DFT results

a-Al<sub>0.54</sub>Si<sub>0.46</sub>O<sub>1.73</sub> | DFT-r2SCAN (remark: a learned potential made the glass) | static dielectric constant 6.14
amorphous Ti58Zn27Ta15 oxide | DFT-r2SCAN (remark: a learned potential made the glass) | static dielectric constant 23.4
a-Hf<sub>0.76</sub>Mg<sub>0.13</sub>Al<sub>0.06</sub>Si<sub>0.05</sub>O<sub>1.84</sub> | DFT-r2SCAN (remark: a learned potential made the glass) | static dielectric constant 16.9
amorphous silicon magnesium oxynitride (Mg/(Si+Mg) = 0.29, N/(N+O) = 0.66) | DFT-r2SCAN (remark: a learned potential made the glass) | static dielectric constant 9.85
a-Ta<sub>0.77</sub>Ti<sub>0.17</sub>Hf<sub>0.06</sub>O<sub>2.39</sub> | DFT-r2SCAN (remark: a learned potential made the glass) | static dielectric constant 19.1
amorphous silicon calcium magnesium boron oxynitride (Ca/(Si+Ca+Mg+B) = 0.15, Mg/(Si+Ca+Mg+B) = 0.13, B/(Si+Ca+Mg+B) = 0.11, N/(N+O) = 0.45) | DFT-r2SCAN (remark: a learned potential made the glass) | static dielectric constant 8.11
amorphous Ta53Sc47 oxide | DFT-r2SCAN (remark: a learned potential made the glass) | static dielectric constant 20.9
amorphous hafnium aluminum oxynitride (Al/(Hf+Al) = 0.49, N/(N+O) = 0.34) | DFT-r2SCAN (remark: a learned potential made the glass) | static dielectric constant 16.5
amorphous zirconium yttrium oxynitride (Y/(Zr+Y) = 0.27, N/(N+O) = 0.24) | DFT-r2SCAN (remark: a learned potential made the glass) | static dielectric constant 23.1
a-Si<sub>0.38</sub>Ge<sub>0.34</sub>Al<sub>0.28</sub>O<sub>1.86</sub> | DFT-r2SCAN (remark: a learned potential made the glass) | static dielectric constant 5.05
amorphous silicon aluminum oxynitride (Al/(Si+Al) = 0.34, N/(N+O) = 0.6) | DFT-r2SCAN (remark: a learned potential made the glass) | static dielectric constant 8.04
a-Sn<sub>0.75</sub>Ga<sub>0.2</sub>Zn<sub>0.05</sub>O<sub>1.85</sub> | DFT-r2SCAN (remark: a learned potential made the glass) | static dielectric constant 14.1
amorphous As19Se59Te17S5 | DFT-r2SCAN (remark: a learned potential made the glass) | static dielectric constant 15.2
a-Al<sub>0.55</sub>Hf<sub>0.45</sub>O<sub>1.725</sub> | DFT-r2SCAN (remark: a learned potential made the glass) | static dielectric constant 13.5
a-In<sub>0.45</sub>Sn<sub>0.35</sub>Zn<sub>0.2</sub>O<sub>1.57</sub> | DFT-r2SCAN (remark: a learned potential made the glass) | static dielectric constant 15.1
amorphous Si72H23N5 at 2.195 g/cm³ | DFT-r2SCAN (remark: a learned potential made the glass) | static dielectric constant 13.2